DFT results

Formula, Space group, lab value, Functional, Result
NbSbO₅, P4/nmm, -, r²SCAN, volumetric mass density 4.928 g cm⁻³; average nearest-neighbor distance 1.847 angstrom; lattice constant a 7.045 angstrom; length of lattice vector c 4.001 angstrom; average nearest-neighbor distance at the 4-coordinate Sb site 1.867 angstrom
InSnBi, Fddd, -, GGA-PBEsol, volumetric mass density 8.541 g cm⁻³; average nearest-neighbor distance 3.208 angstrom; lattice constant a 6.441 angstrom; unit-cell parameter b 11.39 angstrom; length of lattice vector c 18.76 angstrom; average nearest-neighbor distance at the 10-coordinate In site 3.410 angstrom
Pd₄Ni₃Ga, I4/mmm, -, GGA-PBEsol, volumetric mass density 10.78 g cm⁻³; average nearest-neighbor distance 2.594 angstrom; lattice constant a 3.841 angstrom; length of lattice vector c 14.02 angstrom; average nearest-neighbor distance at the 12-coordinate Pd site 2.639 angstrom
RhCoAl2, Fm-3m, -, r²SCAN, volumetric mass density 7.281 g cm⁻³; average nearest-neighbor distance 2.519 angstrom; lattice constant a 5.817 angstrom; average nearest-neighbor distance at the 8-coordinate Co site 2.519 angstrom
Pd₂AuMg, P4₂/mmc, -, r²SCAN, volumetric mass density 11.31 g cm⁻³; average nearest-neighbor distance 2.719 angstrom; lattice constant a 6.478 angstrom; length of lattice vector c 6.075 angstrom; average nearest-neighbor distance at the 14-coordinate Mg site 2.913 angstrom
SrI₂, P6₃/mmc, SrI2 (Pbca): density = 4549 kg/m³ (298 K), HSE, volumetric mass density 4.828 g cm⁻³; average nearest-neighbor distance 3.511 angstrom; lattice constant a 5.744 angstrom; length of lattice vector c 8.221 angstrom; avg. 1NN shell distance (I site) 3.823 angstrom
TiNbPt₁₀, C2/m, -, r²SCAN, volumetric mass density 18.80 g cm⁻³; average nearest-neighbor distance 2.728 angstrom; lattice constant a 7.827 angstrom; unit-cell parameter b 7.995 angstrom; length of lattice vector c 6.221 angstrom; angle β between the conventional lattice vectors a and c 108.3 deg
InB₄N₂As₃, R3m, -, r²SCAN+rVV10, volumetric mass density 5.459 g cm⁻³; average nearest-neighbor distance 1.871 angstrom; lattice constant a 2.999 angstrom; length of lattice vector c 48.13 angstrom; avg. 1NN shell distance (As site) 1.968 angstrom
TaTiCo₄Al₂, P4/mmm, -, GGA-PBEsol, volumetric mass density 8.701 g cm⁻³; average nearest-neighbor distance 2.520 angstrom; lattice constant a 4.123 angstrom; length of lattice vector c 5.822 angstrom; average nearest-neighbor distance at the 8-coordinate Ti site 2.517 angstrom
NbWMo₂Co₁₂, P6̄m2, -, GGA-PBEsol, volumetric mass density 10.92 g cm⁻³; average nearest-neighbor distance 2.452 angstrom; lattice constant a 5.051 angstrom; length of lattice vector c 8.092 angstrom; average nearest-neighbor distance at the 12-coordinate Nb site 2.538 angstrom
B₄N₂PBi, Cm, -, r²SCAN, volumetric mass density 4.813 g cm⁻³; average nearest-neighbor distance 1.628 angstrom; lattice constant a 15.36 angstrom; unit-cell parameter b 2.705 angstrom; length of lattice vector c 5.237 angstrom; angle β between the conventional lattice vectors a and c 99.22 deg
Ni₂Au, P3̄m1, -, r²SCAN, volumetric mass density 13.12 g cm⁻³; average nearest-neighbor distance 2.497 angstrom; lattice constant a 2.708 angstrom; length of lattice vector c 6.267 angstrom; average nearest-neighbor distance at the 12-coordinate Ni site 2.632 angstrom